Task: estimate the ωB97M-V/C-PCM//B3LYP-D4 result for the aqueous cleavage of the Ge-O bond of Ge(GeH3)3-OGeH3 (a cluster model of germanium's native oxide) by H2O2 (keeping its O-O bond) (3 more waters included explicitly, 1 mol dm⁻³ etchant, proceeds directly with no adduct) (remark: this method missed its lab check; rough, as its top isn't a saddle).
Answer: Gibbs energy barrier at 25 °C (largest rise from the reactants or any minimum reached first) 137.2 kJ/mol and log10 of the Eyring rate per bond in s⁻¹ (25 °C, 1 mol/L of etchant) -11.2

Q: What does r2SCAN-D4/SMD//B3LYP-D4 give for hydrolytic cleavage of the hafnium–oxygen bond of the HfO2 model compound Hf(OH)3-OHf(OH)3 by H2O in an aqueous medium (2 extra explicit H2O, pure water, hydrolysis reaction) (remark: this method missed its lab check; the metal has fewer neighbors than in many solids, so may react far more easily than its film; the metal may hold too few waters; ωB97M-V's barriers on metals are below measured ones; forms with a further bridge, which can be much lower, were left out)?
A: The Gibbs energy barrier at 25 °C (largest rise from the reactants or any minimum reached first) is 46.2 kJ/mol and the log10 of the Eyring rate per bond in s⁻¹ (25 °C, in pure water) is 4.7.

Task: estimate the r2SCAN-D4/SMD//B3LYP-D4 result for Mo–O bond cleavage in MoO2(OH)-OMoO2OH (a cluster model of MoO3) by OH⁻ in aqueous solution (with 6 extra water molecules treated explicitly, 1 mol L⁻¹ etchant, via hydrolysis) (remark: this method missed its lab check; the metal has fewer neighbors than in many solids, so may react far more easily than its film; the metal may hold too few waters; ωB97M-V's barriers on metals are below measured ones; forms with a further bridge, which can be much lower, were left out).
Answer: Gibbs energy barrier at 25 °C (largest rise from the reactants or any minimum reached first) 27.7 kJ/mol and log10 of the Eyring rate per bond in s⁻¹ (25 °C, 1 mol/L of etchant) 7.9

Q: What does r2SCAN-D4/SMD//B3LYP-D4 give for the aqueous cleavage of the Ge-O bond of Ge(GeH3)(OH)2-OGeH3 (a cluster model of germanium's native oxide) by F⁻ (3 extra explicit H2O, [etchant] = 1 M, associative pathway) (remark: this method missed its lab check)?
A: The Gibbs energy barrier at 25 °C (largest rise from the reactants or any minimum reached first) is 63.1 kJ/mol and the log10 of the Eyring rate per bond in s⁻¹ (25 °C, 1 mol/L of etchant) is 1.7.